anatase (TiO2), Ru_Ti | r²SCAN | Bader charge of the Ru atom in charge state -2: 1.45 e